| compound | functional | ΔE (vs. C2221 phase) [meV per atom] |
|---|---|---|
| fluorite silicon(IV) oxide | rigid-ion Morse (force field) | 1144 |